Calculated properties

amorphous InGaZnO4 of low density (5.53 g/cm³), Zn atom (bonded to 4 O at 1.92 to 2.02 Å), defect-free, quenched sample 6 | DFT (r2SCAN) (remark: such values missed their lab check; a learned potential made the glass) | ⁶⁷Zn NQCC (C_Q) 20.9 MHz | electric field gradient asymmetry parameter 0.79